First-principles data

When the CuInSSe(11-20) surface (R3m, rhombohedral) (6.0 Å thick film) is calculated with RPBE, the electron affinity is 4.19 eV.
When a sheet of WS2 is calculated with rev-vdW-DF2, the electron affinity is 4.01 eV.
When the ZrSiC2(11-20) surface (P63mc, hexagonal) (8.4 Å thick film) is calculated with PBE, the electron affinity is 3.02 eV.
We ran PBE on the orthorhombic SrSnO3(001) surface (Pnma, orthorhombic) (8.7 Å thick film) and found that its electron affinity is 4.70 eV.
We ran PW91 on the tetragonal HfO2(100) surface (10.8 Å thick film) and found that its electron affinity is 2.31 eV. As measured, HfO2 (phase not stated) has an electron affinity of 2.7 eV.
We ran r2SCAN on an isolated sheet of Bi2Sb4Te5Se4 (remark: doubtful) and found that its electron affinity is 4.65 eV.
When the SnGe3(100) surface (Pmn21, orthorhombic) (8.4 Å layer with hydrogen surface passivation) is calculated with PBE, the electron affinity is 3.56 eV.
When a film, in (100) orientation, of InGa2P2As (thickness ≈ 8 Å, indices referred to the ordered cell) is calculated with PBE+D3, the electron affinity is 3.88 eV.